Calculated properties

3C-SiC (#216), carbon-carbon pair (C_{Si}–C_{Si}), 3C polytype, charge +1, spin 1/2, about Cs symmetry, nucleus: Si with 4 C at 1.88 to 1.92 Å, 4.3 Å from the atom with the most spin by PBEsol on HSE06 geometries -> net unpaired spin inside the atomic Voronoi polyhedron 0.011 electrons
monoclinic HfO2 (#14), sulfur-zirconium pair (S_{O}–Zr_{Hf}), charge -1, spin 1/2, on the O site with 3 Hf at a mean 2.08 Å, about C1 symmetry, nucleus: Hf with 7 O at 2.05 to 2.26 Å, 5.6 Å from the atom with the most spin by PBEsol on HSE06 geometries -> net unpaired spin inside the atomic Voronoi polyhedron 0.005 electrons